First-principles data

| Formula | Case | Functional | Remark | Gain of s electrons in the atom's sphere (relative to the same atom without the defect) |
|---|---|---|---|---|
| a-GaZnO (Ga:Zn = 5:1) | Zn atom (with a share of the trapped electrons; neighbours O at 2.05, 2.08 and 2.13 Å; nearest metal Ga at 2.60 Å; 1.84 Å from the defect) at an O vacancy (charge 0; the missing O was bonded to 2 Ga and 1 Zn; nearest metals Ga at 1.3 Å, Zn at 1.8 Å, Ga at 2.4 Å, Ga at 2.9 Å and Zn at 3.5 Å) | r2SCAN meta-GGA | a learned potential made the glass | 0.05 |